DFT results

- RbAgZrS3 (Cmc21): the study of doping limits (r2SCAN, against HSE06's band edges) n-type doping limit below the conduction-band bottom 0.84 eV
- ZnTiN2 (Pna21): the study of doping limits (r2SCAN, against HSE06's band edges) n-type doping limit below the conduction-band bottom 0.91 eV, p-type doping limit above the valence-band top 1.55 eV
- CuInSiS4 (I-4): the study of doping limits (r2SCAN+rVV10, against HSE06's band edges) n-type doping limit below the conduction-band bottom 0.81 eV, p-type doping limit above the valence-band top 0.57 eV
- Ga2S3 (C2/c): the study of doping limits (r2SCAN, against HSE06's band edges) n-type doping limit below the conduction-band bottom 0.84 eV, p-type doping limit above the valence-band top 0.28 eV
- Sr3As4 (Fdd2): the study of doping limits (r2SCAN+rVV10, against HSE06's band edges) n-type doping limit below the conduction-band bottom -0.528 eV, p-type doping limit above the valence-band top -0.37 eV
- Fe3Se4S2 (Pm): the study of doping limits (r2SCAN, against HSE06's band edges) n-type doping limit below the conduction-band bottom 0.213 eV, p-type doping limit above the valence-band top 0.34 eV
- In2Sn3S7 (P21/m): the study of doping limits (r2SCAN, against HSE06's band edges) n-type doping limit below the conduction-band bottom 0.60 eV, p-type doping limit above the valence-band top 0.56 eV
- SrSmGa3O7 (Cmm2): the study of doping limits (r2SCAN, against HSE06's band edges) n-type doping limit below the conduction-band bottom 1.33 eV
- Ho2Pt2O7 (Fd-3m): the study of doping limits (r2SCAN, against HSE06's band edges) n-type doping limit below the conduction-band bottom 0.16 eV, p-type doping limit above the valence-band top -0.77 eV
- Mg2Sn2AsP3 (C2): the study of doping limits (r2SCAN, against HSE06's band edges) n-type doping limit below the conduction-band bottom 0.06 eV, p-type doping limit above the valence-band top 0.58 eV
- Ca2Ge3O8 (C2/m): the study of doping limits (r2SCAN+rVV10, against HSE06's band edges) n-type doping limit below the conduction-band bottom 0.32 eV, p-type doping limit above the valence-band top 0.95 eV
- Hg3BeTe4 (I-42m): the study of doping limits (r2SCAN+rVV10, against HSE06's band edges) n-type doping limit below the conduction-band bottom 0.07 eV, p-type doping limit above the valence-band top -0.35 eV
- InSiSe3 (P-31m): the study of doping limits (r2SCAN+rVV10, against HSE06's band edges) n-type doping limit below the conduction-band bottom -0.45 eV
- Tm3Cu3Bi4 (I-43d): the study of doping limits (r2SCAN, against HSE06's band edges) n-type doping limit below the conduction-band bottom 0.29 eV, p-type doping limit above the valence-band top -0.56 eV
- MgZnSnO4 (Imma): the study of doping limits (r2SCAN, against HSE06's band edges) n-type doping limit below the conduction-band bottom -0.29 eV, p-type doping limit above the valence-band top 1.77 eV
- BiTeBr (P3m1): the study of doping limits (r2SCAN+rVV10, against HSE06's band edges) n-type doping limit below the conduction-band bottom 0.13 eV, p-type doping limit above the valence-band top 0.27 eV